Calculated properties

LDA run on Y2ZnHg in Fm-3m finished: N(E) within ~0.4 eV of E_F = 0.937 states/eV per atom
PBEsol run on cobalt disilicide, slab cut parallel to the (111) plane, about 12 Å thick, with V for the outermost Si finished: N(E) within ~0.2 eV of E_F = 0.415 states/eV per atom, spin polarization ratio near the Fermi energy = 10.71 %
MEAM (force field) run on bcc molybdenum(001) surface, 4.7 Å film finished: specific surface energy = 3.06 J/m^2 [measured: Mo (Im-3m): mean surface energy = 1.96 J/m² (solid at melting point)]
PBE run on ZrSi2-type hafnium disilicide, neutral hydrogen interstitial (H_{i}), 30-atom cell, Hf-rich (remark: doubtful: it includes the strain energy of another functional's geometry) finished: formation energy E_f = 1.20 eV
SCAN run on Al2TaNbO8 in Cm finished: CBM effective mass = 1.50 m_0
MACE-MPA-0+D3(BJ) (machine-learned potential) run on In2Al3Ga5N10 in Pm finished: G_VRH = 123.0 GPa, VRH Young's modulus = 311.8 GPa, highest Gamma-point phonon wavenumber of the calculated cell = 664.0 1/cm, formation energy referenced to the R-3m phases of InAl4N5 and InGa4N5 = 19.93 meV/atom, Poisson's ratio (Hill) = 0.268, speed of sound (longitudinal, polycrystalline) = 7.544 km/s
MACE-MPA-0 (machine-learned potential) run on NaBiSn2O6 in R3 finished: C44 = 58.55 GPa, highest Gamma-point phonon wavenumber of the calculated cell = 657.4 1/cm, Poisson's ratio (Hill) = 0.277, speed of sound (longitudinal, polycrystalline) = 5.150 km/s, transverse acoustic velocity v_T in polycrystalline form = 2.860 km/s, Debye temperature Θ_D from the average sound velocity = 399.2 K
r2SCAN run on B3As2Sb(11-20) surface in P3m1, 3.5 Å film finished: specific surface energy = 0.96 J/m^2
PBE run on HfZrSi2O8 in I-4m2, neutral hafnium antisite on the silicon site (Hf_{Si}) (site 1 of 2), 36-atom cell finished: mean outward relaxation of the nearest neighbours around the defect = 0.234 Å, maximum host-atom displacement = 0.255 Å
SCAN run on rock-salt ytterbium monosulfide(001) surface in Fm-3m, 14.1 Å film (remark: doubtful: it includes the strain energy of another functional's geometry) finished: specific surface energy = 0.64 J/m^2
PBE run on Ga4Sb3P in P-43m finished: formation enthalpy = -0.18 eV atom⁻¹
PBEsol run on AgCu2Al3 in C2 finished: N(E) within ~0.2 eV of E_F = 0.307 states/eV per atom
PET-OMAD-S+D3(BJ) (machine-learned potential) run on Bi2Sb4Te9 in P-3m1 finished: C44 = 38.64 GPa, Poisson's ratio (Hill) = 0.308
PBE+D3(BJ) run on WVS3Se in P3m1 finished: N(E) within ~0.4 eV of E_F = 0.275 states/eV per atom, spin polarization ratio near the Fermi energy = -15.45 %, maximum spin magnetic moment on a single atom = 0.652 μB
revPBE run on LiAg in P4/mmm (remark: doubtful: the cell and its end members may not have kept one structure) finished: enthalpy of mixing ΔH_mix with respect to pure Fm-3m lithium and Fm-3m silver = -223.1 meV/atom
mBJ run on V4Co4SnSi3 in P-43m finished: CBM effective mass = 0.48 m_0